formula & space group & case & observed & method & remark & result \\
\hline
CuInSn & R$\bar{3}$m & neutral H in an interstitial position, 24-atom host supercell, chemical potentials taken from the elemental phases & - & LDA & doubtful: it includes the strain energy of another functional's geometry & defect formation enthalpy ΔH$_{f}$ 0.37 eV \\
La$_{3}$Ag$_{3}$Zn$_{8}$ & C2/m & - & - & r2SCAN+SOC & - & density of states within about 0.4 eV of the Fermi energy 0.533 states/eV per atom \\
Ba$_{4}$PI$_{5}$ & C2/m & - & - & optB88-vdW & doubtful & hole effective mass m$_{h}$* harmonically averaged over directions 0.826 m0 \\
La$_{2}$Pd$_{2}$In & P4/mbm & Ag substituting for Pd, site fraction 1/12 & - & r2SCAN+SOC & - & substitution energy 1.11 eV \\
Sc$_{2}$ZrCo$_{3}$ & P4/mmm & - & - & PBEsol & - & magnetization M 0.19 μB/atom \\
stannite Cu$_{2}$CdSnSe$_{4}$ & - & Te substituting for Se, site fraction 1/16 & undoped Cu2CdSnSe4 (stannite, I-42m): band gap = 0.9 eV (298 K) & r2SCAN & - & computed largest energy gap near the Fermi level 0.486 eV; computed energy of the lowest unoccupied state relative to the highest occupied state 0.000 eV \\
RuSb & Pnma & (010) facet, 9.5 Å thick film & bulk RuSb (Pnma): band gap = 0 eV (a metal, no gap) & HSE06 & - & computed VBM–CBM gap 0.00 eV \\
L12 PdCu3 & Pm-3m & (311) surface, 4.4 Å film & - & r2SCAN & - & work function Φ 4.70 eV \\
Al$_{8}$Si & I4/mmm & (101) facet, 14.4 Å thick film & - & HSE06 & - & work function Φ 4.18 eV \\
Ir$_{2}$CoZn & P4mm & (110) facet, 7.6 Å thick film & - & PBEsol & - & density of states within about 0.2 eV of the Fermi energy 1.180 states/eV per atom; spin polarization ratio near the Fermi energy -30.84 %; largest atomic spin magnetic moment 1.531 μB \\
2H-CuAlO$_{2}$ & P6$_{3}$/mmc & Ti substituting for Al, site fraction 1/18 & - & PET-OMat-S (machine-learned potential) & - & substitution energy 0.85 eV \\
Sn$_{3}$Ge$_{3}$Si & Cm & In substituting for Sn (site 5 of 6), site fraction 1/18 & - & PBEsol & - & density of states within about 0.4 eV of the Fermi energy 0.120 states/eV per atom \\